Calculated properties

Formula, Symmetry, expt., Functional, Energy of formation [eV/atom]
tetragonal WSi₂, I4/mmm, formation enthalpy -91.8 kJ/mol, PET-OMat-S (machine-learned potential), -0.33
ordered In₀.₂₅Ga₀.₇₅Se, P3m1, -, rVV10, -0.52
HfNb₂N₃, P3̄m1, -, GGA-PBE, -1.23
SnSiC2, P63mc, -, GGA-PBE, 0.40